Y2Sc2Si2O9F (space group P1), two solute atoms near each other; PET-OMat-S (machine-learned potential); interaction energy of the pair (negative for attraction) -0.072 eV